Computed values

α-cristobalite SiO2(101) with 2.4 OSiMe3 and 2.4 OH per nm², F atom (bonded to Si of the surface; one of 2 alike) of reacted ClF3 (split into CH3Cl (with CH3 from the slab, with no bond to the surface), CH3F (with CH3 from the slab, with no bond to the surface) and 2 × F (on Si)), coverage 0.61 per nm²; r²SCAN ΔSCF on r²SCAN+rVV10 geometries (remark: its lab check passed, but had no case like this; one of several forms of this termination; other products may be lower); core-level F 1s binding energy (from the vacuum level of the adsorbate-free surface, calibrated to one measured line) 690.99 eV
gas-phase dissociation Nb(NMe2)5 → Nb(NMe2)4 + NMe2; PBE0-D3(BJ)//ωB97X-D3(BJ) (remark: not checked against measurements); bond dissociation energy at 0 K 1.98 eV
SiBrCl3 on Si-terminated TiSi(210) (b < c < a setting); rev-vdW-DF2 (remark: this method missed its lab check); adsorption energy (negative if bound) -0.67 eV; formation energy (against HCl(g), SiH4(g), HBr(g) and H2(g)) -3.78 eV
δ-ZnCl2(100), reaction Zn* + Cl* + HCOOH(g) → Zn(HCOO)* + HCl(g) at a top Zn atom (originally bonded to 4 Cl), 1.82 nm² cell; RPBE//r²SCAN+rVV10 (remark: not checked against measurements); reaction energy of the ligand's uptake 0.44 eV
amorphous WO3 with 4.1 OH per nm² (a model of tungsten's native oxide) versus methylated amorphous SiO2 (a model of SiOCH), with 2.8 Si-CH3 and 1.4 OH per nm², initial uptake of bis(ethylcyclopentadienyl)ruthenium with no inhibitor, precursor partial pressure 10 Pa; transition-state theory on optB88-vdW//r²SCAN+rVV10 (no better than guessing on published processes) (remark: r2SCAN+rVV10 missed its lab check on sticking probabilities; first steps on ideal surfaces, not a film's selectivity; one patch of a glass that a learned potential made; the limits are for a further step that takes 1 s or no time; the slab may have a lower form; this approach missed its lab check on selectivity; uptake on SiOCH may be too high; uptake on oxidised W may be too low); lower limit of log10 of the uptake rate on oxidised W over that on SiOCH (150 °C) 7.3; upper limit of log10 of the uptake rate on oxidised W over that on SiOCH (150 °C) 18.1
free-standing wurtzite (P6_3mc) AlN(0001) slab with 2 cation layers, 2×2 slab model with a 33 Å² cross section, F⁻/H⁺ added to the positive/negative side, 3 per side; r²SCAN+rVV10 (remark: the same calculation in HSE06 missed its lab check; sensitive to the arrangement of H; the k-mesh can miss a band edge); ionisation energy (from the bulk band edge, polarization's positive face) 9.32 eV; ionisation energy (from the bulk band edge, polarization's negative face) 4.91 eV
hydroxylated monoclinic HfO2(-111), with 2.3 terminal OH and 2.3 bridging OH per nm², surface O atom (bonded to Hf, and to Hf of the adsorbate; accepting an H bond from O; level with the adsorbate-free surface's top heavy atom) beside the adsorbed product of the step O-Hf(NMe2)3* + O3 → O-Hf(NMe2)2(NMeCH2-OOOH)* (earlier: Hf(NMe2)4 binds at O-H and loses NMe2 as HNMe2), coverage 0.76 per nm²; r²SCAN ΔSCF on r²SCAN+rVV10 geometries (remark: its lab check passed, but had no case like this; the product may have lower forms); core-level O 1s binding energy (from the vacuum level of the adsorbate-free surface, calibrated to one measured line) 534.75 eV; core-level O 1s binding-energy shift (relative to the substrate's own line) -0.45 eV; initial-state part of the O 1s shift (relative to the substrate's own line) -0.47 eV; final-state (screening) part of the O 1s shift (relative to the substrate's own line) 0.02 eV
unmodified α-MoO3(010) surface, ligand transfer O* + SF4 → O-SF3* + F*, which hands F to a top Mo atom (originally bonded to 6 O), 1.29 nm^2 surface supercell; HSE06-D3(BJ)//r²SCAN+rVV10 (remark: not checked against measurements; a lower path may exist; the slab may be too thin); activation barrier (from the adsorbed state) 0.96 eV; transition-state energy (relative to the separated reactants) 0.70 eV; reverse barrier 0.13 eV; overall barrier (largest rise from any state to a later one) 0.96 eV
polar o-phase (Pca21) Hf0.5Zr0.5O2 (111) film with 5 layers of metal ions and vacuum on both sides, [001] polar axis, Hf and Zr on alternating atomic planes, adsorption of 1 H2O per face plus transfer of 1 H⁺ from the positive to the negative face in each 45 Å² cell; PBEsol on r²SCAN+rVV10 geometries (remark: not checked against measurements); surface energy (mean of both faces, relative to the crystal and free H2O at 0 K) 0.73 J/m²; energy relative to the bulk monoclinic (P21/c) phase and free H2O at 0 K 261.6 meV per cation; energy of the crystal that it was cut from relative to the bulk monoclinic (P21/c) phase 55.2 meV per cation; energy change from the bare film (per cell, taking up H2O, negative if favorable) -3.522 eV
reaction 3 Al(CH3)3(g) + 1/2 [ScCl3]2(g) → Al3Sc(s) + 3 C2H6(g) + 3 CH3Cl(g); ωB97M-V with measured sublimation enthalpies and rev-vdW-DF2's formation energy of the solid (remark: this method missed its lab check); reaction enthalpy at 298 K 2.97 eV
InGaZnO4 in P2/m, Al on Ga's site next to a vacancy of O, with its cations ordered, on the O site with 1 Ga + 3 In neighbours at a mean 2.15 Å, net spin 1 μB at charge +1 and 0 μB at charge 0, in a metastable form at charge 0; DD-r²SCAN (remark: one charge is never the lowest (negative U); the pair isn't bound at some charges); transition level above valence band (+1/0) 3.49 eV; transition level below conduction band (+1/0) 0.59 eV
F⁻-mediated splitting of GeH2(OH)-SiH3 (SiGe model cluster) at its Ge–Si bond under aqueous conditions, 3 additional explicit H₂O, etchant at 1 mol L⁻¹, associative reaction path; DLPNO-CCSD(T)/CBS//B3LYP-D4 plus ωB97M-V/SMD solvation (remark: this method missed its lab check); Gibbs energy of the reactant complex relative to the separated reactants (25 °C) 31.5 kJ/mol; Gibbs energy of the first intermediate relative to the separated reactants (adduct, 25 °C) 55.0 kJ/mol; Gibbs energy of the second intermediate relative to the separated reactants (with the bond broken and a new group on the center, 25 °C) 136.1 kJ/mol; Gibbs energy of the third intermediate relative to the separated reactants (with the bond broken and a new group on the center, 25 °C) 146.1 kJ/mol; Gibbs energy of the fourth transition state relative to the separated reactants (H transfer, 25 °C) 157.5 kJ/mol; Gibbs energy of the product complex relative to the separated reactants (25 °C) 33.9 kJ/mol
O-site N dopant in amorphous InGaZnO (In/Ga/Zn = 5/1/6), q = 0, N bound to In (2.25 Å), In (2.29 Å) and In (2.32 Å); r2SCAN (remark: a learned potential made the glass); Bader charge of that N -1.20 e
gaseous PtOF, name: fluorooxoplatinum; B2GP-PLYP-D3(BJ)//ωB97X-D3(BJ) (remark: not checked against measurements; a ground state's spin is unsure); vertical ionization energy 11.52 eV; vertical electron affinity 3.71 eV; adiabatic electron affinity 3.74 eV
tantalum in Im-3m, #229, Ta-site Rh impurity at the screw dislocation (b = 1/2⟨111⟩), Burgers vector b = 1/2⟨111⟩, ξ = ⟨111⟩, linear defect density of 1 per 8.5 Å; RPBE on PBEsol geometries (remark: the same calculation in r2SCAN missed its lab check; only the best place tried, as it's hardly bound or is repelled); binding energy to the dislocation (positive if they attract) -0.03 eV
calcium-doped HfO2 in the polar Pca2_1 phase, Ca on 3.12% of cation sites with compensating V_O on 1.56% of O sites, (111) film, ε_xx = ε_yy = +3%, single SQS cell (Hf31CaO63); r²SCAN+rVV10; mean Born effective charge of Ca 2.52 e; mean Born effective charge of Hf 5.17 e; mean Born effective charge of O -2.58 e